{"compound": "CH3CHCH2 on Al-terminated ZrAl3(110) with the ZrAl₃-type (D0₂₃) structure", "method": "optB88-vdW//rev-vdW-DF2", "remark": "the same calculation in rev-vdW-DF2 missed its lab check", "adsorption energy (negative values indicate binding) [eV]": -1.00, "E_form using CH4 gas and H2 gas as references [eV]": 1.80}